First-principles data

r2SCAN gives UCu2Si2 (I4/mmm) a plasma frequency of 2.68 eV, a rms Fermi velocity of 3.12 ×10⁵ m/s, a resistivity times mean free path of 24.3 ×10⁻¹⁶ Ω m², a lowest plasma frequency of 2.03 eV, a highest plasma frequency of 2.95 eV and a resistivity times mean free path along best axis of 20.2 ×10⁻¹⁶ Ω m².

r2SCAN predicts that calcium ferrite-type NaRh2O4 has a plasma frequency of 0.40 eV, a rms Fermi velocity of 0.75 ×10⁵ m/s, a resistivity times mean free path of 267 ×10⁻¹⁶ Ω m², a lowest plasma frequency of 0.33 eV, a highest plasma frequency of 0.43 eV and a resistivity times mean free path along best axis of 235 ×10⁻¹⁶ Ω m².

r2SCAN predicts that Sr2Mg16Zn (R3m) has a plasma frequency of 3.75 eV, a rms Fermi velocity of 5.36 ×10⁵ m/s, a resistivity times mean free path of 19.9 ×10⁻¹⁶ Ω m², a lowest plasma frequency of 3.58 eV, a highest plasma frequency of 4.08 eV and a resistivity times mean free path along best axis of 17.0 ×10⁻¹⁶ Ω m².

r2SCAN predicts that Hf2ZrTiN (P4/mmm) has a plasma frequency of 2.84 eV, a rms Fermi velocity of 3.07 ×10⁵ m/s, a resistivity times mean free path of 19.6 ×10⁻¹⁶ Ω m², a lowest plasma frequency of 2.83 eV, a highest plasma frequency of 2.84 eV and a resistivity times mean free path along best axis of 19.4 ×10⁻¹⁶ Ω m².